1. Sr3Pd3Ga (C2/m): DFT (r2SCAN) formation energy -0.65 eV per atom
2. Ta2IrPd (P4/mmm): DFT (r2SCAN) formation energy -0.48 eV per atom
3. GdNiC2 (Amm2): DFT (r2SCAN) formation energy -0.39 eV per atom
4. TmNi4Cd (F-43m): DFT (r2SCAN) formation energy -0.36 eV per atom
5. NiRhIr2 (Pmm2): DFT (r2SCAN) formation energy 0.00 eV per atom
6. Mg5Ga (Amm2): DFT (r2SCAN) formation energy -0.03 eV per atom
7. CaCuMg6O8 (P4/mmm): DFT (r2SCAN) formation energy -2.63 eV per atom
8. LiNb10O18 (P21/c): DFT (r2SCAN) formation energy -2.66 eV per atom
9. Y2Co3AlGe4 (P-4m2): DFT (r2SCAN) formation energy -0.51 eV per atom
10. Ti4C2O (C2/m): DFT (r2SCAN) formation energy -1.40 eV per atom
11. Cs3Li2CeBr8 (P-3m1): r2SCAN+U formation energy -1.99 eV per atom
12. LaH2Br (R-3m): r2SCAN+rVV10 formation energy -1.28 eV per atom
13. Ba2AgMoO6 (C2/m): DFT (r2SCAN) formation energy -2.24 eV per atom
14. Tl2AgNbSe4 (Fddd): r2SCAN+rVV10 formation energy -0.60 eV per atom
15. Pr5Bi3 (P63/mcm): r2SCAN+rVV10 formation energy -0.98 eV per atom
16. La3Zn2Al9 (Immm): DFT (r2SCAN) formation energy -0.42 eV per atom
17. Mg4In3Sn2 (P-1): DFT (r2SCAN) formation energy -0.08 eV per atom
18. Sc2VRu3 (Cmmm): DFT (r2SCAN) formation energy -0.55 eV per atom
19. YbFeRhGe2 (I-4m2): DFT (r2SCAN) formation energy -0.61 eV per atom
20. Ta3Nb6Pt (P21/m): DFT (r2SCAN) formation energy -0.17 eV per atom
21. Mg7SBr12 (R-3): r2SCAN+rVV10 formation energy -1.67 eV per atom
22. K2U2HfSe6 (C2/m): r2SCAN+rVV10 formation energy -1.59 eV per atom
23. Cr2CoB2 (P4/mbm): DFT (r2SCAN) formation energy -0.31 eV per atom
24. Pb2HgSnBr8 (P2/m): r2SCAN+rVV10 formation energy -0.81 eV per atom
25. Sr2PtZnN (P21/m): DFT (r2SCAN) formation energy -0.71 eV per atom
26. Ag3IrBr2F6 (C2/m): DFT (r2SCAN) formation energy -1.24 eV per atom
27. ScMn6Sn2Ge4 (P6/mmm): DFT (r2SCAN) formation energy -0.21 eV per atom
28. UCu4Au (F-43m): DFT (r2SCAN) formation energy -0.14 eV per atom
29. V5FeRu2 (I4/mmm): DFT (r2SCAN) formation energy -0.26 eV per atom
30. La4Co2Zn3 (P2/m): DFT (r2SCAN) formation energy -0.18 eV per atom
31. CoRh4Zn2Ge (P4/mmm): DFT (r2SCAN) formation energy -0.39 eV per atom
32. C16H13IN2S (P-1): r2SCAN+rVV10 formation energy -0.01 eV per atom